glassy LaAlO3, reaction La-O + NH3 → La-NH2 + H-O of one molecule with one La-O bond, lowest found in a search over such bonds | r2SCAN on r2SCAN+rVV10 geometries (remark: the same calculation in r2SCAN+rVV10 missed its lab check on reaction energies; a learned potential made the glass; the search is unsure in glasses with a metal; the attacked bond doesn't fully break) | reaction energy (from the free gas and the empty glass, negative if favourable): -0.48 eV
the reaction COOH* → CO2* + H* on Si-terminated C49-TiSi2(021) (axes a < c < b) | r2SCAN+rVV10//rev-vdW-DF2 (remark: not checked against measurements) | reaction energy (each species adsorbed separately): -0.11 eV
otherwise H-covered Si0.5Ge0.5(001)-2×1, strained to the lattice of Si (−2.0%), reaction Ge2H6(g) → GeH3* + GeH3* (dissociative adsorption; GeH3 goes to the Si atom and GeH3 to the Ge atom) at the two atoms of one dimer (bare Si and bare Ge), 2.36 nm² cell | rev-vdW-DF2//r2SCAN+rVV10 (remark: not checked against measurements; one random arrangement of the alloy; other bonds change too; the product isn't quite the equation's) | reaction energy (from the separated reactants to the product): -0.80 eV
amorphous Al2O3 surface bearing 7.2 OH groups per nm², reaction Ru(tmm)(CO)3 → Ru(tmm)(CO)2* + CO (Ru(tmm)(CO)3 = tricarbonyl(trimethylenemethane)ruthenium), 1.11 nm² cell | ωB97M-V//r2SCAN+rVV10 (remark: not checked against measurements; one patch of a glass that a learned potential made; the slab has a lower form) | reaction energy (from the separated reactants to the adsorbed products): 0.03 eV | reaction energy (from the separated reactants to the separated products): 0.33 eV | desorption energy of the gaseous product: 0.30 eV
dissociation of adsorbed O2 into 2 adsorbed O atoms on Cu(111) | RPBE//rev-vdW-DF2 (remark: not checked against measurements) | reaction energy (each species adsorbed separately): -2.35 eV
loss of one H atom from adsorbed AlH(CH2CHCH2) to the Al/Co-terminated CoAl(110) surface, leaving Al(CH2CHCH2)* and H* | optB88-vdW//rev-vdW-DF2 (remark: this method puts whole depositions too far uphill) | reaction energy (each species adsorbed separately): -0.49 eV
bare platinum(111), reaction HfCp2Me2 → Hf(C5H5)Me2* + C5H5* (HfCp2Me2 = bis(cyclopentadienyl)dimethylhafnium), 1.07 nm² cell | rev-vdW-DF2//r2SCAN+rVV10 (remark: not checked against measurements; its electronic state is in doubt) | reaction energy (from the separated reactants to the adsorbed products): -1.95 eV
reaction SiHCl2* → SiHCl* + Cl* on Si-terminated ZrSi2(021) (axes c < a < b) | optB88-vdW//rev-vdW-DF2 (remark: not checked against measurements) | reaction energy (each species adsorbed separately): -0.54 eV
the reaction HCHO* → CH2* + O* on Al/Ir-terminated IrAl(110) | RPBE//rev-vdW-DF2 (remark: not checked against measurements) | reaction energy (each species adsorbed separately): -0.31 eV
the reaction Al(CH3CH(CH2)CH3)2* + TiCpCl3* → Al(CH3CH(CH2)CH3)2Cl* + TiCpCl2* on Al-terminated Al3Ti(110) | RPBE//rev-vdW-DF2 (remark: this method puts whole depositions too far uphill) | reaction energy (each species adsorbed separately): -0.25 eV
loss of one F atom from adsorbed WO2F to the surface, forming WO2* and F*, on Si-terminated WSi2(112) in the tetragonal phase | rev-vdW-DF2 (remark: this method puts whole depositions too far uphill; the surface itself rearranges) | reaction energy (each species adsorbed separately): -0.51 eV
SiHCl2(ads) → SiCl2(ads) + H(ads) on the Rh(211) surface | r2SCAN+rVV10//rev-vdW-DF2 (remark: not checked against measurements; the slab's lower magnetic state isn't used) | reaction energy (each species adsorbed separately): -1.04 eV
TiN(111) terminated by a full O overlayer where the next N plane would sit, with one H per three O, reaction O-H* + Mo(MeCp)(CO)2(NO) → O-Mo(CO)2(NO)* + MeCpH (Mo(MeCp)(CO)2(NO) = dicarbonyl(methylcyclopentadienyl)(nitrosyl)molybdenum), 0.93 nm² cell | optB88-vdW//r2SCAN+rVV10 (remark: not checked against measurements) | reaction energy (from the separated reactants to the separated products): -0.38 eV
conversion of the ring species cyclo[C(CH2CH3)(O)CHCHCHCHCH]* to cyclo[C(CH2CH3)(O)CCHCHCHCH]* with release of H* onto Mo(321) | optB88-vdW//rev-vdW-DF2 (remark: not checked against measurements) | reaction energy (each species adsorbed separately): -0.26 eV
reaction HCl* → Cl* + H* on Ni/Si-terminated NiSi(111) precovered with 2.6 Si per nm², 1.16 nm² cell | optB88-vdW//rev-vdW-DF2 (remark: not checked against measurements) | reaction energy (each species adsorbed separately): -1.35 eV
bare ruthenium(0001), reaction [C2H5O]* + HfI4 → I* + [C2H5O]HfI3 at a full inhibitor layer of ethanol (bound by EtOH → C2H5O* + ½ H2; 5.7 per nm²), 1.57 nm² cell | rev-vdW-DF2//r2SCAN+rVV10 (remark: not checked against measurements) | reaction energy (from the separated reactants to the adsorbed products): -1.46 eV
splitting of adsorbed SiH2Br2 into adsorbed SiH2Br and one bromine adatom on the silicon-terminated (10-11) plane of hexagonal MoSi2 | RPBE//rev-vdW-DF2 (remark: not checked against measurements; the surface itself rearranges) | reaction energy (each species adsorbed separately): -0.49 eV
BBB(ads) → B2(ads) + B(ads) on the Ir(211) surface | RPBE//rev-vdW-DF2 (remark: not checked against measurements) | reaction energy (each species adsorbed separately): -0.85 eV
CH3NC(CH3)N_ads → CH3NC(CH2)N_ads + H_ads on aluminum-terminated RuAl(100) | r2SCAN+rVV10//rev-vdW-DF2 (remark: not checked against measurements; the program warned about an electronic state) | reaction energy (each species adsorbed separately): 0.01 eV
HI(ads) → H(ads) + I(ads) on RuSi(110) (CsCl type, Ru/Si termination) | r2SCAN+rVV10//rev-vdW-DF2 (remark: not checked against measurements) | reaction energy (each species adsorbed separately): -1.32 eV
amorphous HfO2 surface bearing 6.7 OH groups per nm², reaction O-H* + HfI4 → O-HfI3* + HI at a full inhibitor layer of bis(dimethylamino)dimethylsilane (bound by SiMe2(NMe2)2 + H* → SiC4H12N* + C2H7N; 1.7 per nm²), 1.19 nm² cell | r2SCAN+rVV10 (remark: not checked against measurements; includes a rearrangement of the surface; one patch of a glass that a learned potential made; other bonds change too) | reaction energy (from the separated reactants to the separated products): -2.38 eV
amorphous WO3 with 4.1 OH/nm² (model of the native oxide on W), reaction O-H* + Ru(PhEt)(Et-chd) → O-Ru(Et-chd)(PhEt·H)* (Ru(PhEt)(Et-chd) = (1-ethyl-1,4-cyclohexadiene)(ethylbenzene)ruthenium), 1.46 nm² cell | optB88-vdW//r2SCAN+rVV10 (remark: not checked against measurements; one patch of a glass that a learned potential made; the path runs on past a lower product) | reaction energy (from the separated reactants to the adsorbed products): -1.43 eV
SiH2SiH2* decomposition to 2 SiH2* over Si-terminated PtSi(011) in the b < a < c axis convention | RPBE//rev-vdW-DF2 (remark: not checked against measurements) | reaction energy (each species adsorbed separately): 0.80 eV
(110) MgF2 surface, ligand transfer F* + Hacac → acac* + HF, which hands acac to a top Mg atom (originally bonded to 5 F), 1.58 nm² cell | ωB97M-V//r2SCAN+rVV10 (remark: not checked against measurements; the product has a lower form) | reaction energy (from the separated reactants to the separated products): 0.45 eV | desorption energy of the gaseous product: 0.31 eV
a-SiOCN (11 at.% H, Si40O40N18C10H14 supercell), reaction Si-O + HF → Si-F + H-O of one molecule with one Si-O bond, at one 1.65 Å bond picked for a low transition state, with the attacked Si bonded to 1 O, 2 N and 1 C, and the leaving O to 2 Si at an angle of 121° to the bond | r2SCAN+rVV10 (remark: this method missed its lab check on reaction energies; the glass is a bond-switching model) | reaction energy (from the free gas and the empty glass, negative if favourable): -0.37 eV
loss of one H atom from adsorbed AlH(CH3)Cl to the Al/Rh-terminated RhAl(110) surface, leaving Al(CH3)Cl* and H* | r2SCAN+rVV10//rev-vdW-DF2 (remark: this method puts whole depositions too far uphill) | reaction energy (each species adsorbed separately): 0.06 eV
the reaction CH3CCHCCH3* → CH3CCHCCH2* + H* on Al/Sc-terminated Al3Sc(111) | r2SCAN+rVV10//rev-vdW-DF2 (remark: not checked against measurements) | reaction energy (each species adsorbed separately): 0.46 eV
fluorinated wurtzite ZnO (10-10) surface with an F coverage of 11.9 nm⁻², ligand transfer F* + Sn(acac)2 → acac* + SnF(acac), which hands acac to a top Zn atom (originally bonded to 4 F and 1 O), 1.34 nm² cell | ωB97M-V//r2SCAN+rVV10 (remark: not checked against measurements; the product has a lower form; the surface is metastable, as it has a lower form) | reaction energy (from the separated reactants to the separated products): -0.45 eV | desorption energy of the gaseous product: 1.97 eV
OH-terminated amorphous SiO2 (4.1 groups/nm²) bearing O-Ru(PhEt)(Et-chd·H)* formed from Ru(PhEt)(Et-chd) and O-H*, reaction Ru(PhEt)(Et-chd·H)* + H2 → RuH(PhEt)* + Et-chd·H2, 1.45 nm² cell | optB88-vdW//r2SCAN+rVV10 (remark: not checked against measurements; one patch of a glass that a learned potential made; the precursor's own reaction is doubtful; the slab has a lower form) | reaction energy (from the separated reactants to the adsorbed products): -0.38 eV | reaction energy (from the separated reactants to the separated products): 0.51 eV | desorption energy of the gaseous product: 0.89 eV
surface reaction Al(CH3)2Cl(a) → Al(CH3)2(a) + Cl(a) on the Al termination of θ-CuAl2(001) in the presence of preadsorbed N (10.9 atoms per nm²), 1.46 nm² cell | optB88-vdW//rev-vdW-DF2 (remark: this method puts whole depositions too far uphill; the surface itself rearranges; may include a further rebuilding of the surface) | reaction energy (each species adsorbed separately): 0.75 eV
bare Co(0001), reaction Hf(NMe2)4 → Hf(NMe2)3* + NMe2* (Hf(NMe2)4 = tetrakis(dimethylamido)hafnium) at a full inhibitor layer of ethanol (bound by EtOH → C2H5O* + ½ H2; 5.4 per nm²), less one molecule per cell,, 1.47 nm² cell | rev-vdW-DF2//r2SCAN+rVV10 (remark: not checked against measurements; the reference layer relaxed to a lower form) | reaction energy (from the separated reactants to the adsorbed products): 1.42 eV
ring ligand loss from adsorbed Ni(cyclo[CCHCHCHCH])(CH2CHCH2) to give Ni(CH2CHCH2)* and cyclo[CCHCHCHCH]* on the Si termination of NiSi2(111) | r2SCAN+rVV10//rev-vdW-DF2 (remark: this method puts whole depositions too far uphill) | reaction energy (each species adsorbed separately): -0.46 eV